- Zr3TiNi8 [Immm]: r2SCAN (remark: doubtful: the cell and its end members may not have kept one structure) energy of mixing from TiNi2 and ZrNi2 in the I4/mmm structure 10.77 meV/atom